| crystal | space group | system | method | remark | result |
|---|---|---|---|---|---|
| TiSi | Pnma, orthorhombic | Nb solute, Δμ_i ≤ 0 and vacancy E_f ≥ 0 as the only bounds on the rich limits, no limits from other compounds | PBEsol on r2SCAN geometries | the same calculation in r2SCAN missed its lab check | equilibrium activation energy of diffusion by Ti vacancies, from its most stable site (Ti-rich) 7.22 eV; equilibrium activation energy of diffusion by Ti vacancies, from its most stable site (Si-rich) 5.51 eV |
| Ti₂N | P4₂/mnm, tetragonal | Pd solute, Δμ_i ≤ 0 and vacancy E_f ≥ 0 as the only bounds on the rich limits, no limits from other compounds | RPBE on r2SCAN geometries | the same calculation in r2SCAN missed its lab check | equilibrium activation energy of diffusion by Ti vacancies, from its most stable site (Ti-rich) 5.10 eV; equilibrium activation energy of diffusion by Ti vacancies, from its most stable site (N-rich) 3.33 eV |
| Ti5Si3 | P63/mcm | dissolved V, rich limits set by the pure elements or spontaneous vacancies, ignoring other compounds | DFT-r2SCAN | this method missed its lab check | equilibrium activation energy of diffusion by Ti vacancies, from its most stable site (Ti-rich) 6.02 eV; equilibrium activation energy of diffusion by Ti vacancies, from its most stable site (Si-rich) 4.71 eV |